DFT results

| crystal | case | method | remark | minimum Si–Si bond length [angstrom] | Si-Si bond length (max) [angstrom] | shortest Si–Ti bond length [angstrom] | Si-Ti bond length (max) [angstrom] | distance from surface Si to the bonded S atom of the adsorbate [angstrom] |
|---|---|---|---|---|---|---|---|---|
| bare C54-TiSi2(001) | surface Si atom (bonded to 2 Si and 3 Ti, and to S of the adsorbate; 0.1 Å below the adsorbate-free surface's top heavy atom) beside reacted SOCl2 (split into S (on Si and Ti), O (on Si and Ti) and 2 × Cl (on Ti)), coverage 0.64 per nm² | r²SCAN+rVV10 | the thin slab distorts; the surface is metastable, as it has a lower form; other products may be lower | 2.41 | 2.47 | 2.56 | 2.63 | 2.25 |